{"compound": "substitution equilibrium [TiO(OH)4]²⁻ + C6H8O7 ⇄ [Ti(C6H5O7)(OH)3]²⁻ + 2 H2O in aqueous medium", "system": "ligand, in any protonation state: citrate", "method": "ωB97M-V/SMD//B3LYP-D4 with no outer waters", "remark": "not checked against measurements, and ωB97M-V/SMD's mean absolute error on binding constants is 8.1 log units", "log10 of the equilibrium constant at 25 °C": 29.7, "standard Gibbs energy of reaction at 25 °C [kJ/mol]": -169.6}